SiBrI₂/Mo₅Si₃(110) (Si-terminated) by rev-vdW-DF2 -> q_Bader(ads) -0.51 e, work function shift on adsorption at 1 adsorbate per 1.01 nm² -0.23 eV, highest-frequency harmonic mode of the adsorbate 271 1/cm
nickel disilicide (Fm-3m), migration of the ruthenium interstitial by r2SCAN (remark: not checked against measurements) -> migration barrier in all three dimensions 3.97 eV, dissolution energy of Ru at the rate-limiting saddle point (reference: bulk ruthenium) 4.16 eV